First-principles data

1. bixbyite In2O3 in Ia-3, Fe migration by the vacancy mechanism, path: the lowest for long-range travel, on In's site, paired with a vacancy of In, charge -3: DFT (PBEsol) (remark: a rival form or path lies close; the supercell may bias an open shell's anisotropy; not checked against measurements) minimum ∂E_m/∂ε_biax over orientations, (001) plane, tensile strain positive -58 meV/%, rate of change of the diffusion barrier with equibiaxial tensile strain in the (001) plane, highest value over orientations 81 meV/%, minimum strain derivative of the migration barrier over orientations, uniaxial stress along [110] (tensile strain positive) -42 meV/%, maximum strain derivative of the migration barrier over orientations, uniaxial stress along [110] (tensile strain positive) 86 meV/%